First-principles data

Compound, System, Theory, Remark, Electric quadrupole coupling constant C_Q of the ²H nucleus [MHz], Asymmetry parameter of the nuclear quadrupole interaction
a-InGaZnO4 (cooling rate 3 K/ps), "H atom (of a hydroxyl; nearest O at 0.987 and 1.77 Å; its O has Ga at 2.00 Å (which has 5 O), In at 2.17 Å (6 O)) at interstitial H (charge -1; as a hydroxyl; nearest metals Ga at 2.4 Å, In at 2.5 Å, In at 2.8 Å, In at 3.2 Å and Zn at 3.3 Å)", HSE06 on r2SCAN geometries, "such values missed their lab check, which had only other elements; a learned potential made the glass; it may ionize in a larger cell; metals trap two of the electrons, and in HSE06 such forms are almost never as stable as charge +1; includes a lasting rearrangement of the glass", 0.225, 0.11